We ran ωB97M-V/SMD//B3LYP-D4 on the transition state in the aqueous cleavage of the Ge-Si bond of GeH2(SiH3)-SiH3 (a cluster model of SiGe) by HF2⁻ (3 further explicit waters, etchant at 1 mol/L, direct path with no adduct; at this point: Ge-F forms, Ge-Si breaks and H transfer) and found that its Ge-Si Wiberg bond order (bond to the leaving group) is 0.17, its intrinsic atomic orbital charge on the central Ge is 0.62 e, its intrinsic atomic orbital charge on the leaving Si is -0.04 e and its Ge-F Wiberg bond order (forming bond) is 0.49.

We ran ωB97M-V/SMD//B3LYP-D4 on GeH₃-SiH₃ in an aqueous medium (reactant state, dash marks the bond to be attacked) and found that its Ge-Si Wiberg bond order (bond to the leaving group) is 1.01, its intrinsic atomic orbital charge on the central Ge is 0.23 e, its intrinsic atomic orbital charge on the leaving Si is 0.43 e, its HOMO energy is -10.049 eV and its LUMO energy (may be a diffuse state) is 1.314 eV.

We ran ωB97M-V/SMD//B3LYP-D4 on the transition state in the aqueous oxidation of the Ge-Si bond of GeH2(SiH3)-SiH3 (a cluster model of SiGe) by H2O2 with HF (3 further explicit waters, etchant at 1 mol/L, its parts already together, one-step oxidation; at this point: Ge-O forms, Si-O forms, Ge-Si breaks, O-O breaks and 4 H transfers) and found that its Ge-Si Wiberg bond order (bond to the leaving group) is 0.79, its intrinsic atomic orbital charge on the central Ge is 0.01 e, its intrinsic atomic orbital charge on the leaving Si is 0.62 e and its Ge-O Wiberg bond order (forming bond) is 0.12.

When the transition state in the aqueous cleavage of the Ge-Si bond of GeH2(SiH3)-SiH3 (a cluster model of SiGe) by two HF (3 further explicit waters, etchant at 1 mol/L, its parts already together, direct path with no adduct; at this point: Ge-F forms, Ge-Si breaks and 4 H transfers) is calculated with ωB97M-V/SMD//B3LYP-D4, the Ge-Si Wiberg bond order (bond to the leaving group) is 0.23, the intrinsic atomic orbital charge on the central Ge is 0.57 e, the intrinsic atomic orbital charge on the leaving Si is 0.03 e and the Ge-F Wiberg bond order (forming bond) is 0.43.

When the second transition state in the aqueous oxidation of the Ge-Si bond of Ge(GeH3)(SiH3)(OH)-SiH3 (a cluster model of SiGe) by peracetic acid (3 further explicit waters, etchant at 1 mol/L, multistep oxidation; at this point: H transfer) is calculated with ωB97M-V/SMD//B3LYP-D4, the Ge-Si Wiberg bond order (bond to the leaving group) is 0.88, the intrinsic atomic orbital charge on the central Ge is 0.28 e and the intrinsic atomic orbital charge on the leaving Si is 0.58 e.

We ran ωB97M-V/SMD//B3LYP-D4 on the second saddle point on the path by which water cleaves the Ge–Si bond of the SiGe model compound GeH(SiH₃)F-SiH₃ in aqueous solution (3 further explicit waters, in pure water, associative path; at this point: Ge-Si breaks and H transfer) and found that its Ge-Si Wiberg bond order (bond to the leaving group) is 0.10, its intrinsic atomic orbital charge on the central Ge is 1.03 e and its intrinsic atomic orbital charge on the leaving Si is -0.27 e.

When the aqueous Ge–Si cleavage intermediate of Ge(SiH₃)(OH)₂-SiH₃ (cluster model for SiGe) with H₃PO₄ as the attacking reagent (3 further explicit waters, etchant at 1 mol/L, direct path with no adduct; at this point: with the bond broken and a new group on the center) is calculated with ωB97M-V/SMD//B3LYP-D4, the Ge-Si Wiberg bond order (bond to the leaving group) is 0.06, the intrinsic atomic orbital charge on the central Ge is 1.29 e and the intrinsic atomic orbital charge on the leaving Si is -0.25 e.

We ran ωB97M-V/SMD//B3LYP-D4 on the transition state in the aqueous oxidation of the Ge-Si bond of GeH(GeH3)(SiH3)-SiH3 (a cluster model of SiGe) by peracetic acid (3 further explicit waters, etchant at 1 mol/L, one-step oxidation; at this point: Ge-O forms, Si-O forms, Ge-Si breaks, O-O breaks and H transfer) and found that its Ge-Si Wiberg bond order (bond to the leaving group) is 0.74, its intrinsic atomic orbital charge on the central Ge is -0.10 e, its intrinsic atomic orbital charge on the leaving Si is 0.66 e and its Ge-O Wiberg bond order (forming bond) is 0.14.

When the first intermediate in the aqueous cleavage of the Ge-Si bond of Ge(SiH3)(OH)2-SiH3 (a cluster model of SiGe) by OH⁻ with N(CH3)4⁺ (3 further explicit waters, etchant at 1 mol/L, its parts already together, associative path; at this point: adduct) is calculated with ωB97M-V/SMD//B3LYP-D4, the Ge-Si Wiberg bond order (bond to the leaving group) is 0.93, the intrinsic atomic orbital charge on the central Ge is 0.86 e and the intrinsic atomic orbital charge on the leaving Si is 0.38 e.

When the first transition state for hydrolysis of the Ge-Si bond of the SiGe cluster model GeH₃-SiH₃ in aqueous solution (3 further explicit waters, in pure water, direct path with no adduct; at this point: Ge-O forms and Ge-Si breaks) is calculated with ωB97M-V/SMD//B3LYP-D4, the Ge-Si Wiberg bond order (bond to the leaving group) is 0.10, the intrinsic atomic orbital charge on the central Ge is 0.78 e, the intrinsic atomic orbital charge on the leaving Si is -0.28 e and the Ge-O Wiberg bond order (forming bond) is 0.52.

When the first intermediate (INT1) of the Ge(GeH₃)₂(OH)-SiH₃ + OH⁻ reaction in water (Ge–Si bond cleavage, cluster model of SiGe) (3 further explicit waters, etchant at 1 mol/L, associative path; at this point: adduct) is calculated with ωB97M-V/SMD//B3LYP-D4, the Ge-Si Wiberg bond order (bond to the leaving group) is 0.96, the intrinsic atomic orbital charge on the central Ge is 0.42 e and the intrinsic atomic orbital charge on the leaving Si is 0.43 e.

We ran ωB97M-V/SMD//B3LYP-D4 on intermediate IM2 in the Ge-Si bond-breaking reaction of HF₂⁻(aq) with the SiGe model cluster GeF₃-SiH₃ (3 further explicit waters, etchant at 1 mol/L, associative path; at this point: adduct) and found that its Ge-Si Wiberg bond order (bond to the leaving group) is 0.89, its intrinsic atomic orbital charge on the central Ge is 1.48 e and its intrinsic atomic orbital charge on the leaving Si is 0.36 e.

We ran ωB97M-V/SMD//B3LYP-D4 on the aqueous Ge–Si cleavage intermediate of Ge(SiH₃)F₂-SiH₃ (cluster model for SiGe) with OH⁻ as the attacking species (3 further explicit waters, etchant at 1 mol/L, associative path; at this point: adduct) and found that its Ge-Si Wiberg bond order (bond to the leaving group) is 0.93, its intrinsic atomic orbital charge on the central Ge is 0.92 e, its intrinsic atomic orbital charge on the leaving Si is 0.40 e and its Ge-O Wiberg bond order (new bond) is 0.69.

When the intermediate in the aqueous oxidation of the Ge-Si bond of GeH3-SiH3 (a cluster model of SiGe) by H2O2 (3 further explicit waters, etchant at 1 mol/L, multistep oxidation; at this point: with the bond whole) is calculated with ωB97M-V/SMD//B3LYP-D4, the Ge-Si Wiberg bond order (bond to the leaving group) is 0.93, the intrinsic atomic orbital charge on the central Ge is 0.16 e and the intrinsic atomic orbital charge on the leaving Si is 0.54 e.

When the first transition state encountered when aqueous F⁻ breaks the Ge-Si bond of GeH(SiH₃)₂-SiH₃ (a cluster representing SiGe) (3 further explicit waters, etchant at 1 mol/L, direct path with no adduct; at this point: Ge-F forms, Ge-O forms and Ge-Si breaks) is calculated with ωB97M-V/SMD//B3LYP-D4, the Ge-Si Wiberg bond order (bond to the leaving group) is 0.04, the intrinsic atomic orbital charge on the central Ge is 0.50 e and the intrinsic atomic orbital charge on the leaving Si is -0.26 e.

When the first transition state in the aqueous oxidation of the Ge-Si bond of Ge(GeH3)(SiH3)(OH)-SiH3 (a cluster model of SiGe) by HO2⁻ (3 further explicit waters, etchant at 1 mol/L, multistep oxidation; at this point: Si-O forms) is calculated with ωB97M-V/SMD//B3LYP-D4, the Ge-Si Wiberg bond order (bond to the leaving group) is 0.96, the intrinsic atomic orbital charge on the central Ge is 0.36 e and the intrinsic atomic orbital charge on the leaving Si is 0.43 e.

When the second transition state in the aqueous oxidation of the Ge-Si bond of Ge(OH)2F-SiH3 (a cluster model of SiGe) by HO2⁻ (3 further explicit waters, etchant at 1 mol/L, multistep oxidation; at this point: Si-O forms and Ge-O breaks) is calculated with ωB97M-V/SMD//B3LYP-D4, the Ge-Si Wiberg bond order (bond to the leaving group) is 0.89, the intrinsic atomic orbital charge on the central Ge is 1.35 e and the intrinsic atomic orbital charge on the leaving Si is 0.47 e.

We ran ωB97M-V/SMD//B3LYP-D4 on the first transition state in the aqueous cleavage of the Ge-Si bond of Ge(SiH3)(OH)2-SiH3 (a cluster model of SiGe) by F⁻ with NH4⁺ (3 further explicit waters, etchant at 1 mol/L, its parts already together, associative path; at this point: Ge-F forms) and found that its Ge-Si Wiberg bond order (bond to the leaving group) is 0.94, its intrinsic atomic orbital charge on the central Ge is 0.85 e, its intrinsic atomic orbital charge on the leaving Si is 0.41 e and its Ge-F Wiberg bond order (forming bond) is 0.05.

We ran ωB97M-V/SMD//B3LYP-D4 on the first transition state in the aqueous cleavage of the Ge-Si bond of Ge(SiH3)(OH)2-SiH3 (a cluster model of SiGe) by F⁻ (6 further explicit waters, etchant at 1 mol/L, direct path with no adduct; at this point: Ge-F forms and Ge-Si breaks) and found that its Ge-Si Wiberg bond order (bond to the leaving group) is 0.08, its intrinsic atomic orbital charge on the central Ge is 1.34 e, its intrinsic atomic orbital charge on the leaving Si is -0.28 e and its Ge-F Wiberg bond order (forming bond) is 0.58.

We ran ωB97M-V/SMD//B3LYP-D4 on the first intermediate in the aqueous cleavage of the Ge-Si bond of Ge(OSiH3)3-SiH3 (a cluster model of SiGe under its native oxide) by HF2⁻ (3 further explicit waters, etchant at 1 mol/L, associative path; at this point: adduct) and found that its Ge-Si Wiberg bond order (bond to the leaving group) is 0.91, its intrinsic atomic orbital charge on the central Ge is 1.32 e, its intrinsic atomic orbital charge on the leaving Si is 0.43 e and its Ge-F Wiberg bond order (new bond) is 0.35.

When the first transition state in the aqueous oxidation of the Ge-Si bond of GeH2-Si on an edge of a ten-atom cage cut from silicon and capped with H, as on a (100) face, with Si elsewhere (a cluster model of SiGe) by HO2⁻ (3 further explicit waters, etchant at 1 mol/L, multistep oxidation; at this point: Si-O forms) is calculated with ωB97M-V/SMD//B3LYP-D4, the Ge-Si Wiberg bond order (bond to the leaving group) is 0.97, the intrinsic atomic orbital charge on the central Ge is 0.09 e and the intrinsic atomic orbital charge on the leaving Si is 0.19 e.

We ran ωB97M-V/SMD//B3LYP-D4 on the GeF₃-SiH₃ cluster model of SiGe at the third transition state of germanium–silicon bond scission by HF₂⁻ in water (3 further explicit waters, etchant at 1 mol/L, associative path; at this point: Ge-Si breaks and H transfer) and found that its Ge-Si Wiberg bond order (bond to the leaving group) is 0.38, its intrinsic atomic orbital charge on the central Ge is 1.72 e and its intrinsic atomic orbital charge on the leaving Si is 0.35 e.

When the second transition state in the aqueous oxidation of the Ge-Si bond of Ge(SiH3)(OH)2-SiH3 (a cluster model of SiGe) by HO2⁻ (2 further explicit waters, etchant at 1 mol/L, multistep oxidation; at this point: Si-O forms and Ge-O breaks) is calculated with ωB97M-V/SMD//B3LYP-D4, the Ge-Si Wiberg bond order (bond to the leaving group) is 0.94, the intrinsic atomic orbital charge on the central Ge is 0.84 e and the intrinsic atomic orbital charge on the leaving Si is 0.47 e.

We ran ωB97M-V/SMD//B3LYP-D4 on the second saddle point along the reaction path for Ge–Si bond rupture by HF in water-solvated GeF₃-SiH₃ (cluster model for SiGe) (3 further explicit waters, etchant at 1 mol/L, associative path; at this point: Ge-O forms, Ge-Si breaks and H transfer) and found that its Ge-Si Wiberg bond order (bond to the leaving group) is 0.42, its intrinsic atomic orbital charge on the central Ge is 1.67 e, its intrinsic atomic orbital charge on the leaving Si is 0.42 e and its Ge-O Wiberg bond order (forming bond) is 0.38.

We ran ωB97M-V/SMD//B3LYP-D4 on the SiGe model cluster GeF₃-SiH₃ at the first transition state of its germanium–silicon bond cleavage by HF in aqueous medium (3 further explicit waters, etchant at 1 mol/L, associative path; at this point: Ge-F forms and H transfer) and found that its Ge-Si Wiberg bond order (bond to the leaving group) is 0.90, its intrinsic atomic orbital charge on the central Ge is 1.45 e, its intrinsic atomic orbital charge on the leaving Si is 0.49 e and its Ge-F Wiberg bond order (forming bond) is 0.16.

We ran ωB97M-V/SMD//B3LYP-D4 on the second transition state in the aqueous oxidation of the Ge-Si bond of Ge(OSiH3)3-SiH3 (a cluster model of SiGe under its native oxide) by HO2⁻ (3 further explicit waters, etchant at 1 mol/L, multistep oxidation; at this point: Si-O forms and Ge-O breaks) and found that its Ge-Si Wiberg bond order (bond to the leaving group) is 0.89, its intrinsic atomic orbital charge on the central Ge is 1.28 e and its intrinsic atomic orbital charge on the leaving Si is 0.50 e.

When the intermediate in the aqueous oxidation of the Ge-Si bond of GeH2-Si on an edge of a ten-atom cage cut from silicon and capped with H, as on a (100) face, with Si elsewhere (a cluster model of SiGe) by HO2⁻ (3 further explicit waters, etchant at 1 mol/L, multistep oxidation; at this point: with the bond whole) is calculated with ωB97M-V/SMD//B3LYP-D4, the Ge-Si Wiberg bond order (bond to the leaving group) is 0.43, the intrinsic atomic orbital charge on the central Ge is -0.25 e and the intrinsic atomic orbital charge on the leaving Si is 0.52 e.

We ran ωB97M-V/SMD//B3LYP-D4 on the first transition state in the aqueous oxidation of the Ge-Si bond of Ge(SiH3)(OH)2-SiH3 (a cluster model of SiGe) by peracetic acid with HF (3 further explicit waters, etchant at 1 mol/L, its parts already together, multistep oxidation; at this point: Si-O forms) and found that its Ge-Si Wiberg bond order (bond to the leaving group) is 0.94, its intrinsic atomic orbital charge on the central Ge is 0.81 e and its intrinsic atomic orbital charge on the leaving Si is 0.50 e.

When the first transition state in the aqueous oxidation of the Ge-Si bond of Ge(OH)3-SiH3 (a cluster model of SiGe) by HO2⁻ (3 further explicit waters, etchant at 1 mol/L, multistep oxidation; at this point: Si-O forms) is calculated with ωB97M-V/SMD//B3LYP-D4, the Ge-Si Wiberg bond order (bond to the leaving group) is 0.89, the intrinsic atomic orbital charge on the central Ge is 1.31 e and the intrinsic atomic orbital charge on the leaving Si is 0.45 e.

We ran ωB97M-V/SMD//B3LYP-D4 on the third transition state in the aqueous oxidation of the Ge-Si bond of GeH(SiH3)F-SiH3 (a cluster model of SiGe) by H2O2 (3 further explicit waters, etchant at 1 mol/L, multistep oxidation; at this point: Ge-O forms, O-O breaks and 2 H transfers) and found that its Ge-Si Wiberg bond order (bond to the leaving group) is 0.21, its intrinsic atomic orbital charge on the central Ge is 0.17 e, its intrinsic atomic orbital charge on the leaving Si is 0.92 e and its Ge-O Wiberg bond order (forming bond) is 0.07.

We ran ωB97M-V/SMD//B3LYP-D4 on the second transition state in the aqueous oxidation of the Ge-Si bond of GeHF2-SiH3 (a cluster model of SiGe) by peracetic acid (3 further explicit waters, etchant at 1 mol/L, multistep oxidation; at this point: 2 Ge-O bonds form, Ge-Si breaks, O-O breaks and 2 H transfers) and found that its Ge-Si Wiberg bond order (bond to the leaving group) is 0.66, its intrinsic atomic orbital charge on the central Ge is 0.95 e and its intrinsic atomic orbital charge on the leaving Si is 0.69 e.

We ran ωB97M-V/SMD//B3LYP-D4 on the first intermediate in the aqueous cleavage of the Ge-Si bond of Ge(OSiH3)(SiH3)2-SiH3 (a cluster model of SiGe under its native oxide) by OH⁻ (3 further explicit waters, etchant at 1 mol/L, associative path; at this point: adduct) and found that its Ge-Si Wiberg bond order (bond to the leaving group) is 0.97, its intrinsic atomic orbital charge on the central Ge is 0.32 e and its intrinsic atomic orbital charge on the leaving Si is 0.45 e.